NbIrLi [P-62m]
functional: vdW-DF-C09
remark: doubtful: it includes the strain energy of another functional's geometry
formation enthalpy: -0.18 eV/atom

tetragonal ordered Ba0.5Sr0.5CuSF [P4mm], +3.6% shear strain between [110] and [001]
functional: r2SCAN+D4
calculated smallest valence-to-conduction band gap at the same k-point: 2.031 eV